Calculated properties

HfNiPdSn (F-43m) was studied in PBEsol, where its DOS within ~0.4 eV of EF equals 0.487 states/eV per atom and its mixing energy relative to HfPd2Sn and HfNi2Sn in the Fm-3m structure equals 35.46 meV/atom.
Within vdW-DF2, an iron atom occupying a ruthenium lattice site (Fe_Ru) in Al6PtNi3Ru2 (P4/mmm) (on 1 of 8 sublattice sites) is found to have a DOS within ~0.4 eV of EF of 0.402 states/eV per atom.
Within r²SCAN, Pt2Nb (Immm) is found to have a DOS within ~0.4 eV of EF of 0.534 states/eV per atom.
The neutral iridium vacancy (V_Ir) in NiCo2Ir (I-4m2) (32 atoms/cell) was studied in PBEsol, where its DOS within ~0.4 eV of EF equals 1.454 states/eV per atom, its spin polarization ratio near the Fermi energy equals -20.59 %, its M_tot per cell equals 32.22 μ_B and its max. atomic spin moment ms equals 1.649 μ_B.